F in place of O at the 180° domain wall on (010) in polar orthorhombic (Pca21) HfO2, with the tetragonal pattern kept and the polar layers in register, charge +1, defect at (0.25, 0.25, 0.25) of the non-polar parent's cell, 4-fold O site, one defect per 53 Å² of wall / HSE06 on r2SCAN+rVV10 geometries (remark: not checked against measurements; uncorrected for its images' field, which can attract the wall) / defect binding energy at the domain wall, where positive values favor binding 0.534 eV / abs(ΔE) between the two domains 0.001 eV
amorphous In-Ga oxide (In:Ga = 3:1), In atom (bonded to 6 O; 4.00 Å from the defect) at an O vacancy holding one H (charge -1; as H on metal; the missing O was bonded to 2 In and 1 Ga; nearest metals In at 2.0 Å, In at 2.0 Å, In at 3.4 Å, In at 3.4 Å and In at 3.5 Å) / HSE06 on r2SCAN geometries (remark: such values missed their lab check, which had only other elements; a learned potential made the glass; metals trap two of the electrons, and in HSE06 such forms are almost never as stable as charge +1) / indium-115 quadrupolar coupling C_Q 209 MHz